First-principles data

rutile TiO2 with 1 Al for Ti and 1 F for O in 8 formula units, lowest arrangement found, (110) film clamped to the lattice of SnO2, space group P1, the ideal rutile cell's axes a ≤ b, single domain at 0 K and fixed strain; GGA-PBEsol (remark: the same calculation in r2SCAN+rVV10 missed its lab check; the cell is polar, so this may be a frozen ferroelectric's response; r2SCAN+rVV10 missed a lab check of how strain shifts anatase's soft mode; undoped rutile TiO2 comes out much too soft); polarization induced by 1 MV/cm (normal to the film, in the softer sense) 3.51 μC/cm²; energy density stored at 1 MV/cm (normal to the film, in the softer sense) 1.79 J/cm³
perovskite SrTiO3 with 1 Zr for Ti in 4 formula units, (001) film at -2% biaxial strain, space group P4, pseudocubic axes a ≤ b, single domain at 0 K and fixed strain; DFT-LDA (remark: the same calculation in r2SCAN+rVV10 missed its lab check; for one orientation of the dopants; the cell is polar, so this may be a frozen ferroelectric's response; r2SCAN+rVV10 missed a lab check of how strain shifts anatase's soft mode; omits the quantum motion that keeps real SrTiO3 non-polar); polarization induced by 1 MV/cm (normal to the film, in the softer sense) 3.83 μC/cm²; energy density stored at 1 MV/cm (normal to the film, in the softer sense) 1.97 J/cm³
Al-doped rutile TiO2 with 2 Al replacing Ti and 1 O vacancy per 8 formula units, lowest arrangement found, (101) film strained 50% of the way to the lattice of RuO2, space group P1, the ideal rutile cell's axes, single domain at 0 K and fixed strain; r2SCAN+rVV10 with PBEsol's Born charges and ε∞ (remark: this method missed its lab check; r2SCAN+rVV10 missed a lab check of how strain shifts anatase's soft mode; undoped rutile TiO2 comes out much too soft); polarization induced by 1 MV/cm (normal to the film, in the softer sense) 5.19 μC/cm²; energy density stored at 1 MV/cm (normal to the film, in the softer sense) 2.58 J/cm³
Mg-doped rutile TiO2 with 1 Mg replacing Ti and 1 O vacancy per 8 formula units, single-domain (101) thin film coherent with MoO2, at 0 K and constant strain, energetically preferred among sampled configurations, P1 structure, axes of the rutile parent cell; DFT-LDA (remark: the same calculation in r2SCAN+rVV10 missed its lab check; for one orientation of the dopants; the cell is polar, so this may be a frozen ferroelectric's response; r2SCAN+rVV10 missed a lab check of how strain shifts anatase's soft mode; undoped rutile TiO2 comes out much too soft); polarization induced by 1 MV/cm (normal to the film, in the softer sense) 8.33 μC/cm²; energy density stored at 1 MV/cm (normal to the film, in the softer sense) 3.97 J/cm³